L12 scandium trialuminide in Pm-3m, at a pressure of 10 GPa; DFT (LDA) (remark: without LO-TO splitting); maximum zone-center phonon frequency (no LO-TO splitting): 394 cm-1
SnSiO4 in I-4, -1.2% uniaxial strain along [001]; DFT-PBEsol (remark: without LO-TO splitting); maximum zone-center phonon frequency (no LO-TO splitting): 939 cm-1